Simulation summary

WO3 (P4/nmm), +0.75% uniaxial strain along [001] | PW91 | wavenumber of the lowest-lying optical phonon at the Brillouin zone centre (negative if imaginary): -135.5 cm^-1
trigonal CdMgSe2 (P3m1) | PBE | wavenumber of the lowest-lying optical phonon at the Brillouin zone centre (negative if imaginary): 43.57 cm^-1
monoclinic BInN4Y2 (Cm) | MACE-MPA-0 (machine-learned potential) | wavenumber of the lowest-lying optical phonon at the Brillouin zone centre (negative if imaginary): -122.2 cm^-1
trigonal AlAsGaSb (P3m1) | PET-MAD-S 1.6 (machine-learned potential) | wavenumber of the lowest-lying optical phonon at the Brillouin zone centre (negative if imaginary): 61.55 cm^-1
rhombohedral B3Ca3LiMgN6 (R-3m), +1.2% equibiaxial strain in (0001) | r2SCAN | wavenumber of the lowest-lying optical phonon at the Brillouin zone centre (negative if imaginary): 117.9 cm^-1 | direction-averaged optical dielectric constant: 4.139 | orientationally averaged refractive index in the long-wavelength limit: 2.034 | optical anisotropy Δn (ne − no): -0.034
monoclinic N2OSiZr (Cc) | SevenNet-l3i5 (machine-learned potential) | wavenumber of the lowest-lying optical phonon at the Brillouin zone centre (negative if imaginary): 120.0 cm^-1
LiSbO2 (P4mm) | rev-vdW-DF2 | wavenumber of the lowest-lying optical phonon at the Brillouin zone centre (negative if imaginary): 246.7 cm^-1
hexagonal Cu2SeTe (P-6m2), -3% equibiaxial strain in (0001) | revPBE | wavenumber of the lowest-lying optical phonon at the Brillouin zone centre (negative if imaginary): 97.58 cm^-1
orthorhombic GePt2Si (Pmc21) | PET-OMat-S (machine-learned potential) | wavenumber of the lowest-lying optical phonon at the Brillouin zone centre (negative if imaginary): -32.36 cm^-1
monoclinic Ba2O9SrTi3 (Cm) | SevenNet-l3i5 (machine-learned potential) | wavenumber of the lowest-lying optical phonon at the Brillouin zone centre (negative if imaginary): 81.37 cm^-1
rhombohedral O3PbTi (R3m), constrained to the BaTiO3 lattice | MACE-MPA-0 (machine-learned potential) | wavenumber of the lowest-lying optical phonon at the Brillouin zone centre (negative if imaginary): 55.01 cm^-1
trigonal Ga2NP (P3m1) | PBEsol | wavenumber of the lowest-lying optical phonon at the Brillouin zone centre (negative if imaginary): 89.76 cm^-1
tetragonal AlTi (P4/nmm) | LDA | wavenumber of the lowest-lying optical phonon at the Brillouin zone centre (negative if imaginary): 92.43 cm^-1
orthorhombic GeO4Ti (Cmmm), -1% equibiaxial strain in (100) | PBE | wavenumber of the lowest-lying optical phonon at the Brillouin zone centre (negative if imaginary): 62.82 cm^-1
4H-Ge, -3% equibiaxial strain in (10-10) | GFN1-xTB (tight binding) | wavenumber of the lowest-lying optical phonon at the Brillouin zone centre (negative if imaginary): 38.91 cm^-1
monoclinic F3MoN3Te (Cm) | PET-OMat-S (machine-learned potential) | wavenumber of the lowest-lying optical phonon at the Brillouin zone centre (negative if imaginary): 23.78 cm^-1